Formula; System; Theory; Remark; Thermochemical threshold Eth(0 K) [eV]
the gas-phase dissociative electron attachment e⁻ + TaF4(NCO) → TaF4 + NCO⁻; -; B2GP-PLYP-D3(BJ)//ωB97X-D3(BJ); not checked against measurements; 1.19
gas-phase dissociative electron attachment e⁻ + GeH2Me → GeH2⁻ + CH3; -; B2GP-PLYP-D3(BJ)//ωB97X-D3(BJ); not checked against measurements; 1.13
the gas-phase ion-pair formation e⁻ + MoOBr4 → MoBr4⁺ + O⁻ + e⁻; -; B2GP-PLYP-D3(BJ)//ωB97X-D3(BJ); not checked against measurements; 11.72
reaction SiBr2(g) + e⁻ → SiBr(g) + Br⁻(g); -; ωB97M-V//ωB97X-D3(BJ); not checked against measurements; 0.47
the gas-phase dissociative ionization e⁻ + C5F12 → n-C4F9⁺ + CF3 + 2 e⁻; parent molecule: perfluoropentane; PBE0-D3(BJ)//ωB97X-D3(BJ); -; 12.58
the gas-phase dissociative ionization e⁻ + W(CO)2(N2) → W(CO)(N2) + CO⁺ + 2 e⁻; -; PBE0-D3(BJ)//ωB97X-D3(BJ); "not checked against measurements; a ground state's spin is unsure"; 16.81
reaction NbH4(g) + e⁻ → NbH3(g) + H⁻(g); -; PBE0-D3(BJ)//ωB97X-D3(BJ); "not checked against measurements; a structure keeps a stray imaginary mode"; 2.04
the gas-phase dissociative ionization e⁻ + HfCl2(OMe)2 → HfCl2(OMe) + OCH3⁺ (rearranged) + 2 e⁻; -; PBE0-D3(BJ)//ωB97X-D3(BJ); not checked against measurements; 12.42